Calculated properties

amorphous InGaZnO₄ quenched at 3 K/ps, In atom (neighbours O at 2.06, 2.10, 2.16, 2.28 and 2.29 Å; H at 1.95 Å; nearest metal Ga at 2.99 Å; 1.95 Å from the defect) at an O vacancy holding one H (charge +1; as H on metal; the missing O was bonded to 3 In and 1 Zn; nearest metals In at 2.1 Å, In at 2.1 Å, In at 2.5 Å, Zn at 2.7 Å and Ga at 3.1 Å); LAK on r2SCAN geometries (remark: such values missed their lab check, which had only other elements; a learned potential made the glass); indium-115 quadrupolar coupling C_Q -166 MHz; quadrupolar asymmetry parameter η_Q 0.72
amorphous indium gallium oxide with an atomic In:Ga ratio of 1:1, In atom (bonded to 6 O; 2.53 Å from the defect) at interstitial H (charge +1; as a hydroxyl; nearest metals Ga at 2.4 Å, Ga at 2.5 Å, In at 2.5 Å, In at 2.6 Å and Ga at 3.1 Å); r2SCAN meta-GGA (remark: such values missed their lab check, which had only other elements; a learned potential made the glass); indium-115 quadrupolar coupling C_Q -103 MHz; quadrupolar asymmetry parameter η_Q 0.36
amorphous mixed oxide of indium, gallium and zinc in the atomic proportions 4:1:1, In atom (bonded to 6 O; to 5 O without the defect; 3.96 Å from the defect) at an O vacancy holding one H (charge -1; as H on metal; the missing O was bonded to 4 In; nearest metals In at 1.8 Å, In at 2.0 Å, In at 2.6 Å, In at 2.8 Å and In at 3.4 Å); HSE06 on r2SCAN geometries (remark: such values missed their lab check, which had only other elements; a learned potential made the glass; it may ionize in a larger cell; metals trap two of the electrons, and in HSE06 such forms are almost never as stable as charge +1); indium-115 quadrupolar coupling C_Q -256 MHz
In₂O₃ in the amorphous phase, In atom (bonded to 5 O at 2.09 to 2.16 Å), quenched sample no. 1, free of defects; r2SCAN with semicore states (remark: such values missed their lab check, which had only other elements; a learned potential made the glass); indium-115 quadrupolar coupling C_Q 217 MHz